Computed values

RbSrZnCl$_{5}$ (space group C2/c) | r²SCAN+rVV10 shifted to the HSE06 gap | n(589 nm) nearly ⊥ bc: 1.62 | principal index of refraction at λ = 589 nm with vibration direction 7° from c: 1.63 | refractive index along the b axis at 589 nm: 1.64
K$_{2}$Mn$_{3}$V$_{2}$O$_{8}$(OH)$_{2}$ (space group C2/m) | HSE06 hybrid DFT | highest Mn on-site moment magnitude within atom-centered spheres: 4.20 Bohr magnetons
Sr$_{2}$FeO$_{3}$S (space group P4/nmm) | r2SCAN meta-GGA | ω$_{p}$: 2.24 eV | Fermi velocity v$_{F}$ (rms): 5.04 ×10⁵ m/s | resistivity–mean free path product (ρλ): 52.6 ×10⁻¹⁶ Ω m² | ħω_p,min: 0.48 eV | max. plasma freq.: 2.72 eV | figure of merit ρλ along the optimal transport axis: 35.7 ×10⁻¹⁶ Ω m²
Ti2Fe2CoPtAl2 (space group P-4m2) | r2SCAN meta-GGA | Pt 5d electron count per atom (filled states): 8.9 | Pt 5d-band center vs. E$_{F}$ (occupied states): -4.67 eV | Al 3p electron count per atom (filled states): 2.6 | Al 3p-band center vs. E$_{F}$ (occupied states): -3.47 eV
Cs$_{2}$PbCoBr$_{6}$ (space group C2/m) | r²SCAN+U+rVV10 | VB1–VB2 splitting in the spin channel of the VBM: 0.08 eV
Ag2SbAsS4 (space group Imma) | r2SCAN meta-GGA | incompressibility: 75 GPa
Y$_{3}$IrSi$_{3}$ (space group C2/m) | r2SCAN meta-GGA | R(450 nm): 42 % | R(550 nm): 42 % | R(633 nm): 39 % | R(650 nm): 40 %
ReN$_{2}$ (space group P2$_{1}$/c) | HSE06 hybrid DFT | theoretical smallest valence-to-conduction band separation at the same k-point: 0.77 eV | theoretical E$_{gap}$ with SO coupling: 0.19 eV | theoretical lowest direct energy gap with spin–orbit effects: 0.75 eV
LaInBr (space group R-3m) | r²SCAN+rVV10 | ⟨q$_{Bader}$⟩(La): 1.62 e | ⟨q$_{Bader}$⟩(In): -0.86 e | ⟨q$_{Bader}$⟩(Br): -0.77 e
CaMg$_{2}$Pt (space group Cmcm) | r2SCAN meta-GGA | ω$_{p}$: 4.98 eV | Fermi velocity v$_{F}$ (rms): 6.28 ×10⁵ m/s | resistivity–mean free path product (ρλ): 13.5 ×10⁻¹⁶ Ω m² | ħω_p,min: 4.29 eV | max. plasma freq.: 5.85 eV | figure of merit ρλ along the optimal transport axis: 10.1 ×10⁻¹⁶ Ω m²
Y$_{4}$SnTe$_{4}$ (space group C2/m) | r²SCAN+rVV10 | closest Y–Sn contact distance: 3.04 Å | closest Y–Te contact distance: 3.05 Å
Cu$_{3}$Zn$_{13}$ (space group Amm2) | r2SCAN meta-GGA | DOS at E$_{F}$: 0.19 per eV per atom
VSi$_{2}$ (space group Fddd) | r2SCAN meta-GGA | R(450 nm): 43 % | R(550 nm): 49 % | R(633 nm): 52 % | R(650 nm): 52 %
NaBaScCl$_{6}$ (space group P$\bar{3}$1c) | r²SCAN+rVV10 | Ba 5p electron count per atom (filled states): 6.0 | centre of gravity of the occupied Ba 5p states with respect to the top of the valence band: -10.42 eV | Sc 3d electron count per atom (filled states): 1.5 | Cl 3p electron count per atom (filled states): 5.6 | centre of gravity of the occupied Cl 3p states with respect to the top of the valence band: -1.06 eV
Hf$_{4}$GaC$_{2}$Te (space group P$\bar{6}$m2) | r2SCAN meta-GGA | C 2p-band center vs. E$_{F}$ (occupied states): -3.69 eV | Te 5s electron count per atom (filled states): 1.6 | Te 5s-band center vs. E$_{F}$ (occupied states): -12.79 eV | Te 5p electron count per atom (filled states): 4.3 | Te 5p-band center vs. E$_{F}$ (occupied states): -4.47 eV
ZrW$_{2}$Fe$_{9}$ (space group R$\bar{3}$m) | r2SCAN meta-GGA | zirconium 4d density of states at the Fermi energy per eV per zirconium atom: 0.36 | tungsten 5d density of states at the Fermi energy per eV per tungsten atom: 0.85 | iron 3d density of states at the Fermi energy per eV per iron atom: 0.42